ScPtSi (I41md) / MACE-MPA-0 (machine-learned potential) / cell volume per atom: 18.2 Å³ per atom
CoCu3 (Pmmn) / SevenNet-l3i5 (machine-learned potential) (remark: not the ground state) / cell volume per atom: 11.5 Å³ per atom